We ran rVV10 on CrPd3 in Pm-3m, #221 (keeping the CrRh3 lattice) and found that its net magnetization is 0.62 μB per atom. When CrS2 in Pa-3 is calculated with LDA, the net magnetization is 0.69 μB per atom.